First-principles data

When antimony diffusion along the CSL heterointerface of Rh(111) and Al-terminated α-phase Al2O3(0001) (lattices matched 3:1 by surface cells, in-plane rotation 30°, Al2O3 lattice strained to fit by -2.2% and -2.2%) is calculated with RPBE (remark: the same calculation in r2SCAN missed its lab check; an idealized interface; the cell's two interfaces act on each other across the thin layer), the migration energy of the Sb–vacancy pair on Rh sites along [-101] is 1.72 eV and the migration energy of the Sb–vacancy pair on Rh sites along [1-21] is 1.72 eV.